DFT results

formula & space group & system & method & V/N [Å³/atom] \\
\hline
InGaAlN3 & P3m1 & - & PBE & 12.7 \\
TiMoN2 & P-3m1 & - & PET-OMAD-S (machine-learned potential) & 9.6 \\
ReRu9 & P-6m2 & +0.5% biaxial strain in the (0001) plane & LDA & 13.2 \\
CdZnSeTe & R3m & -2.4% biaxial strain parallel to (10-10) & PBE & 28.6 \\